Calculated properties

r²SCAN+rVV10 run on wurtzite AlN alloyed with Be and Si at 16.7% and 16.7% of the cation sites, respectively, stress-free, one quasi-random Al32Be8Si8N48 cell (remark: the same calculation in HSE06 missed its lab check) finished: computed E_g (counting any defect levels) = 4.41 eV
r²SCAN run on a-In–Ga–Zn–O with cation ratio In:Ga:Zn = 3:2:1, O atom (bonded to 1 In, 1 Ga and 1 Zn; 2.95 Å from the defect) at interstitial H (charge -1; as H on metal; nearest metals Zn at 1.6 Å, In at 1.9 Å, In at 2.8 Å, Ga at 3.1 Å and In at 3.4 Å) (remark: such values missed their lab check; a learned potential made the glass; usually not the lowest form at this charge; includes a lasting rearrangement of the glass) finished: ¹⁷O quadrupolar coupling constant C_Q = 5.58 MHz, asymmetry parameter η of the electric field gradient tensor = 0.47
rev-vdW-DF2 on r²SCAN+rVV10 geometries run on amorphous Al3O3N, one Ne atom (remark: not checked against measurements; a learned potential made the glass; in some cells the top is approximate, as no saddle converged, or what the saddle joins is unconfirmed, or the barrier is only a lower bound for its path) finished: permeation energy barrier ΔE_perm (top of the easiest pathway through the glass, with the free gas as zero), median value for 5 cells = 3.31 eV, migration barrier from the lowest-energy site to the highest saddle point on the most favorable path through the glass, median across 5 simulation cells = 2.52 eV
harmonic transition-state theory on RPBE//rev-vdW-DF2 run on HCOOH(ads) → CHOH(ads) + O(ads) on Ru(0001) with 1.3 nm⁻² of preadsorbed hexafluoroacetylacetonate, 1.59 nm² cell, hfac: hexafluoroacetylacetonate finished: log10 of the reverse reaction rate per site in s⁻¹ at unit coverages and 300 °C = 1.7
RPBE//rev-vdW-DF2 run on the reaction CHCHCHCCH* + O* → CHCCHCHC* + OH* on Cu(111) (remark: not checked against measurements) finished: Δ_rE for separately adsorbed species = -0.06 eV
r²SCAN run on non-crystalline Ga-Zn oxide of metal composition Ga:Zn = 1:5, O atom (neighbours Ga at 1.84 Å (which has 4 O), Zn at 1.91 Å (4 O), Zn at 2.02 Å (4 O); 3.53 Å from the defect) at an O vacancy holding one H (charge -1; as H on metal; the missing O was bonded to 4 Zn; nearest metals Zn at 1.6 Å, Zn at 1.8 Å, Zn at 1.8 Å, Zn at 2.5 Å and Zn at 3.4 Å) (remark: not checked against measurements; a learned potential made the glass; metals trap two of the electrons, and in HSE06 such forms are almost never as stable as charge +1; without the cell's charged background, about 0.2 eV higher per unit of positive charge; with the core hole its sign may differ) finished: ΔE_B(O 1s, initial state) with respect to the pristine-film O average = -0.56 eV, ΔE_B(O 1s, initial state) with respect to the same site in the defect-free cell = -0.74 eV
transition-state theory on r²SCAN+rVV10 with PBEsol's prefactor run on lone Nb adatom on stepped Pt(111) at the B step (triangular microfacet) (remark: this method missed its lab check on barriers; the adatom is metastable, as it's lower once it enters or rearranges the surface; the slab's magnetism may be an artefact) finished: hopping rate per path for step descent at 25 °C = 0.00087 s⁻¹, hopping rate per path for step descent at 100 °C = 1.2 s⁻¹, hopping rate per path for step descent at 250 °C = 4500 s⁻¹, hopping rate per path for step descent at 400 °C = 430000 s⁻¹
DD-PBE0 on HSE06 geometries run on Si (silicon), (Ni_i + In_Si) complex, charge 0, spin 1/2, about Cs symmetry, nucleus: Si with 4 Si at 2.33 to 2.45 Å and 1 Ni at 2.37 Å, 2.37 Å from the atom with the most spin, mean of 2 alike finished: net spin within the atom's Voronoi cell = 0.007 electrons